compound	symmetry	system	theory	remark	result
TaSnS4	-	freestanding sheet, biaxial strain ε_∥ = +2.4%	PBE	doubtful	strain energy per atom 9.439 meV per atom
β-GaSe	-	under biaxial strain of +1.6% in the (0001) plane	r2SCAN+D3(BJ)	-	strain energy per atom 4.405 meV per atom; average in-plane stress (σ_xx + σ_yy)/2 (tensile > 0) 1.898 GPa
GdYSi4	I-4m2	[001]–[100] shear strain: +3.38%	MACE-MPA-0 (machine-learned potential)	-	strain energy per atom 2.779 meV per atom; shear component of the stress tensor 1.379 GPa
ZrTe2	-	sheet, +6% biaxial strain in its plane	PBEsol	-	strain energy per atom 47.63 meV per atom; average in-plane stress (tensile positive) 2.773 N/m
HfMoO5	Pm	-4.5% uniaxial deformation along [100]	PBE	-	strain energy per atom 12.20 meV per atom; longitudinal stress in uniaxial tension (+) or compression (−) -5.375 GPa
MgZnO2	R-3m	under biaxial strain of -1% in the (0001) plane	rigid-ion Morse (force field)	-	strain energy per atom 2.204 meV per atom; average in-plane stress (σ_xx + σ_yy)/2 (tensile > 0) -3.865 GPa
SnSiO4	I4_1md	+0.5% uniaxial deformation along [001]	rigid-ion Morse (force field)	-	strain energy per atom 0.342 meV per atom; longitudinal stress in uniaxial tension (+) or compression (−) 2.127 GPa
In3Al2As2Sb3	Imm2	-1% uniaxial deformation along [001]	PBE	-	strain energy per atom 0.437 meV per atom; longitudinal stress in uniaxial tension (+) or compression (−) -0.444 GPa